First-principles data

polar orthorhombic ZrO2 (No. 29) with 3.12% of the anions replaced by N and 1.56% of the O sites vacant to balance charge, variable-cell relaxation to zero stress, Zr32O61N2 supercell
functional: r2SCAN+rVV10
mean qB(Zr): 2.67 e
mean qB(O): -1.35 e
mean qB(N): -1.69 e

wurtzite AlN (space group P63mc), interstitial H next to interstitial H, charge -1, spin 1/2, about C3v symmetry, nucleus: Al with 4 N at 1.88 to 1.89 Å, 3.83 Å from the atom with the most spin, mean of 3 alike
functional: PBEsol on HSE06 geometries
remark: this charge is never the stable one
²⁷Al CQ: 0.58 MHz
spin density integrated over the atom's Voronoi cell: 0.004 electrons

the gas-phase dissociative ionization e⁻ + GaF3(PMe3) → GaF2(PMe3)⁺ + F + 2 e⁻
functional: ωB97M-V//ωB97X-D3(BJ)
remark: not checked against measurements
thermochemical threshold at 0 K: 11.78 eV

HCOO* dissociation to CO2* + H* at the (111) surface of iridium
functional: harmonic transition-state theory on rev-vdW-DF2
remark: this method missed its lab check on barriers
log10 of the forward rate constant in s⁻¹ at 200 °C: 2.6
log10 of the forward rate constant in s⁻¹ at 300 °C: 4.5
log10 of the forward rate constant in s⁻¹ at 400 °C: 5.8
log10 of the reverse reaction rate per site in s⁻¹ at unit coverages and 300 °C: 2.3

gaseous GaCl2(NSi2H6), name: dichloro(disilylamido)gallium
functional: B2GP-PLYP-D3(BJ)//ωB97X-D3(BJ)
remark: not checked against measurements
adiabatic ionization potential: 9.44 eV
vertical electron affinity EA_v: 0.16 eV
adiabatic EA: 1.63 eV
vertical detachment energy of the anion: 3.04 eV

fluorinated m-HfO2(-111) slab with F coverage of 18.3 nm⁻², one impact of a neutral 15 eV Ar atom, incident along the normal, aimed at a point 0.1 Å from the middle of the widest gap between the top atoms, on a line that passes 1.73 Å from F 1.0 Å above the top and 1.85 Å from F 0.3 Å above the top, slab at 0 K, depths below the host's highest atom, negative above it
functional: r2SCAN molecular dynamics
remark: the total energy wasn't well conserved; one trajectory, not a mean
potential energy change at 51.5 fs: 4.73 eV
potential energy change at 64.5 fs: 4.65 eV
potential energy change at 77.5 fs: 5.81 eV
potential energy change at 90.4 fs: 5.53 eV
potential energy change at 103.3 fs: 6.23 eV
potential energy change at 144.5 fs: 4.78 eV

amorphous Ga-Zn-O with Ga:Zn = 5:1, Ga atom (neighbours O at 1.82, 1.84, 1.87 and 1.88 Å; nearest metal Ga at 3.08 Å; 4.63 Å from the defect) at an O vacancy (charge +1; the missing O was bonded to 3 Ga; nearest metals Ga at 1.8 Å, Ga at 2.1 Å, Ga at 2.6 Å, Ga at 3.1 Å and Ga at 3.1 Å)
functional: HSE06 on r2SCAN geometries
remark: a learned potential made the glass; this form is never the stable one in HSE06
s-projected atomic spin population (PAW sphere): 0.004 electrons
p-orbital spin population in the atom's PAW sphere: 0.003 electrons
d-orbital spin population in the atom's PAW sphere: 0.000 electrons

freestanding (0001)-oriented film of wurtzite GaN (P63mc, 3 cation layers thick), 3 H⁺ on the negative surface balanced by as many OH⁻ on the positive surface, adsorbed in a 35 Å² (2×2) cell
functional: one-shot HSE06 on r2SCAN+rVV10 orbitals and geometries
remark: not checked against measurements; rough, as the bare film leaves this phase
H2O adsorption energy per pair of charges placed on the faces, relative to the clean slab (negative if exothermic): -2.213 eV

aqueous conversion of [ZnCl3(H2O)]⁻ (tetrahedral, singlet) to [ZnCl3]⁻ (trigonal planar, singlet), liquid water as the balancing species
functional: LC-ωPBE-D3(BJ)/SMD//B3LYP-D4 with no outer waters
remark: not checked against measurements
ΔG° at 25 °C: 15.3 kJ mol⁻¹

Si substituting for Ti in amorphous Ti42C17N41, averaged over sites
functional: r2SCAN
remark: not checked against measurements; a learned potential made the glass; some hops differ from the host atom's; sites were chosen for an easy hop of the host's atom
impurity–vacancy binding energy with a neighboring V_Ti (positive values mean attraction): 0.11 eV

aqueous cleavage of the Si-O bond of SiF2-O in the ring SiF2O(SiH2O) (a cluster model of strained SiO2) by water, +3 explicit H2O, pure H2O, associative, not the lowest path found
functional: LC-ωPBE-D3(BJ)/SMD//B3LYP-D4
remark: this method missed its lab check; rough, as a constrained structure stands in for a saddle
ΔG‡ at 25 °C (maximum rise in G from the reactants or any prior minimum): 30.0 kJ mol⁻¹

InGaZnO4 (amorphous, low density, 5.24 g/cm³), Zn atom (neighbours O at 1.97, 2.00 and 2.04 Å; H at 1.63 Å; nearest metal Zn at 2.67 Å; 1.63 Å from the defect) at an O vacancy holding two H (charge +2; as one H on metal and a hydroxyl; the missing O was bonded to 2 In and 2 Zn; nearest metals Zn at 1.9 Å, Zn at 2.0 Å, In at 2.3 Å, In at 2.7 Å and Ga at 3.5 Å)
functional: LAK ΔSCF on r2SCAN geometries
remark: not checked against measurements; a learned potential made the glass; without the cell's charged background, about 0.2 eV higher per unit of positive charge
ΔEB(Zn 2p) with respect to the pristine-film Zn average: 0.66 eV

Ruddlesden–Popper (RP) compound Sr4Ti3O10, (001) film clamped to the lattice of SrMoO3, space group Aea2, the ideal Ruddlesden-Popper cell's axes a ≤ b
functional: LDA
remark: the same calculation in PBEsol on the r2SCAN+rVV10 structure missed its lab check
ε∞ along a: 5.54
clamped-ion permittivity along the b axis: 5.54
c-axis electronic dielectric constant: 5.50

solid Mo(C10H9)(allyl)(CO)2 (C10H9 has SMILES Cc1cc2cccc[c-]2c1), 4 formula units per primitive cell of the P21/c molecular crystal
functional: PBE0-D4//rev-vdW-DF2
remark: the same calculation in rev-vdW-DF2 missed its lab check on differences between like compounds
E_sub (no ZPE or thermal corrections): 102.0 kJ mol⁻¹
Δ_subH at 298 K (approximated by static Δ_subE − 2RT): 97.1 kJ mol⁻¹
D4 dispersion correction to the static sublimation energy: 107.3 kJ mol⁻¹

HfO2:La,F (Pbcn, La cation fraction 6.25%, F anion fraction 3.12%), fully relaxed, single Hf30La2O62F2 SQS
functional: r2SCAN
remark: not checked against measurements
shortest axis of the pseudocubic unit cell: 4.967 angstrom
middle pseudocubic lattice parameter: 5.248 angstrom
max(apc, bpc, cpc): 5.760 angstrom

[ZnCl(OH)(H2O)2](aq), distorted tetrahedral, singlet
functional: B3LYP-D4/C-PCM with no outer waters
bond distance between Zn and Cl: 2.245 angstrom
Zn–O(hydroxide) bond distance: 1.897 angstrom
minimum Zn–O(H2O) bond distance: 2.096 angstrom
maximum Zn–O(water) bond length: 2.106 angstrom

tetragonal CaAg2Ge2 (space group I4/mmm), r2SCAN lattice parameters and atomic positions
functional: PBEsol + Boltzmann transport with a constant mean free path
remark: the same calculation in r2SCAN missed its lab check; the mean Hall coefficient's sign depends on the scattering that is assumed
initial slope dρ_H/dB of the ordinary Hall resistivity for B ∥ a at 295 K (negative if electron-like): 0.492 ×10⁻¹⁰ m³/C
low-field ordinary Hall coefficient RH at 295 K for B ∥ c: 0.110 ×10⁻¹⁰ m³/C
directional mean of the ordinary Hall coefficient for ωcτ ≪ 1 at 295 K (RH < 0 for electrons): 0.365 ×10⁻¹⁰ m³/C

C2 adsorbed on the Al/Ir termination of IrAl(110)
functional: RPBE//rev-vdW-DF2
remark: the same calculation in rev-vdW-DF2 missed its lab check
E_f (vs. CH4(g), H2(g)): 4.15 eV

Pca2₁ HfO2 with 6.25% Al on cation sites, compensated by vacancies on 1.56% of O sites, (001) thin film under -1% biaxial strain, one quasirandom Hf30Al2O63 supercell
functional: HSE06 on r2SCAN+rVV10 geometries
remark: not checked against measurements
calculated VBM–CBM gap (counting any defect levels): 5.45 eV

Ge(100)-2×1:H, with a single H on every dimer atom, reaction Ge-H* + BCl3 → Ge-Cl* + BHCl2, slab cell with a surface area of 1.28 nm²
functional: HSE06-D3(BJ)//r2SCAN+rVV10
remark: r2SCAN+rVV10 missed its lab check on barriers
Ea from the adsorbed state: 0.44 eV
apparent activation energy relative to the separated reactants: 0.02 eV

gas-phase dissociative ionization e⁻ + Ni(OMe) → Ni⁺ + OCH3 + 2 e⁻
functional: ωB97M-V//ωB97X-D3(BJ)
remark: not checked against measurements; the double hybrid and the other functionals disagree
thermochemical threshold at 0 K: 10.28 eV

a free-standing (111) film of 5 cation layers cut from polar orthorhombic (Pca21) ZrO2, polar axis c, with 3 H2O taken up on each face per 46 Å² cell
functional: r2SCAN on r2SCAN+rVV10 geometries
remark: the same calculation in r2SCAN+rVV10 missed its lab check; includes the effect of the field from its faces' net charge
reaction energy per H2O taken up by the bare film (negative if exothermic): -1.250 eV

gas-phase electron-impact dissociative ionization e + Mo(C2H4)(CO)2 → Mo(C2H4)(CO)⁺ + CO + 2e
functional: r2SCAN-D4//ωB97X-D3(BJ)
remark: not checked against measurements; a ground state's spin is unsure
thermochemical threshold at 0 K: 9.10 eV

anatase (TiO2), Fe dopant on a Ti site, lowest-energy configuration for each charge state
functional: HSE06
remark: not checked against measurements
(-1/-2) level relative to the valence band maximum: 3.69 eV
pressure dependence of the (-1/-2) level above EV, d(ET − EV)/dP: 23 meV/GPa
pressure coefficient of the depth of the (-1/-2) charge transition level below the conduction band edge: -24 meV/GPa

S at the Σ9 (221)[1-10] symmetric tilt grain boundary in fcc Ag, one solute atom per 0.76 nm²
functional: RPBE
remark: only its sign in r2SCAN was checked against measurements
Rice-Wang change in cleavage work per impurity atom (negative when embrittling), impurity left in place on cleavage: -0.60 eV

gas-phase electron-impact dissociative ionization e + C2HCl3 → CCl2CCl⁺ + H + 2e, parent molecule: trichloroethylene
functional: ωB97M-V//ωB97X-D3(BJ)
thermochemical threshold at 0 K: 13.40 eV

the reaction TiCl* → Ti* + Cl* on Si-terminated C54-TiSi2(111)
functional: RPBE//rev-vdW-DF2
activation energy from the adsorbed reactant: 1.39 eV

P21/c HfO2 with 3.12% of the cations replaced by Ce, fully relaxed, single Hf31CeO64 SQS
functional: r2SCAN
shortest axis of the pseudocubic unit cell: 5.129 angstrom
middle pseudocubic lattice parameter: 5.192 angstrom
max(apc, bpc, cpc): 5.308 angstrom

W native oxide, modeled as a-WO3 with 4.1 OH/nm², (1,3-cyclohexadiene)(p-cymene)ruthenium adsorbed, 1.46 nm² periodic slab, gas held at 10 Pa
functional: transition-state theory on r2SCAN+rVV10
remark: not checked against measurements; an electron probably moves on adsorption; one patch of a glass that a learned potential made; the adsorbed molecule is an ion
log10 θ_mol,eq (fractional, non-reactive) at 250 °C: -3.6

Si3N4 on polar GaN surfaces, N atom (bonded to 2 Si at 1.60 to 1.62 Å with an angle of 144°; 2.8 Å from the defect's centre; 3.5 Å into the amorphous Si3N4 from the interface at the Ga face (0001) of GaN) at an N vacancy (charge -1; 5.1 Å into the amorphous Si3N4 from the interface at the Ga face (0001) of GaN) in a stack
functional: HSE06 ΔSCF
remark: atoms' shifts narrowly missed their lab check; one small model of the interface; includes a wider rearrangement of the stack
N 1s core-level shift relative to the same atom in the defect-free structure: -2.67 eV

amorphous Al3O3N network, one H2 molecule, transition state at the bottleneck of one cell, in a ring of 5 Al, 1 N and 4 O atoms, centered 1.87 Å from the nearest atom of the unperturbed glass, shortest contact H–O 2.02 Å
functional: r2SCAN+rVV10
remark: a learned potential made the glass; bonds of the glass change; for the intact gas, which may also react with the glass
ω_harm of the guest (highest mode, fixed host): 4420 1/cm
2nd highest harmonic frequency of the guest (host atoms fixed): 1000 1/cm
3rd highest guest harmonic frequency in the frozen-host approximation: 770 1/cm
4th highest harmonic frequency from the guest-only partial Hessian: 550 1/cm
5th highest harmonic frequency from the guest-only partial Hessian: 440 1/cm

single gas-phase pair of neutral Li and Tc atoms, spin-polarized (unrestricted), lowest state found
functional: scalar-relativistic r2SCAN
difference between the numbers of majority- and minority-spin electrons at 1.5 Å: 4
difference between the numbers of majority- and minority-spin electrons at 1.6 Å: 4
difference between the numbers of majority- and minority-spin electrons at 1.8 Å: 4
difference between the numbers of majority- and minority-spin electrons at 2 Å: 4
difference between the numbers of majority- and minority-spin electrons at 2.2 Å: 4